According to PBEsol, the (100) facet of MoIr2 in #62 (4.8 Å film) has a density of states within about 0.2 eV of the Fermi level of 1.103 states/eV per atom. At the LDA level, Ir substituting for Al (next to 1 N) in Al6C3N2 in R-3m (1 in 24) (remark: doubtful: it includes the strain energy of another functional's geometry) shows a substitution energy of 3.84 eV. According to LDA, the (010) facet of Ga2AlB2P5 in #8 (3.5 Å film) has an electron affinity of 4.21 eV. According to r2SCAN, a Nb(Zr) center in Mg3Zr2 in #166 (1 in 14) has a density of states within about 0.4 eV of the Fermi level of 0.732 states/eV per atom.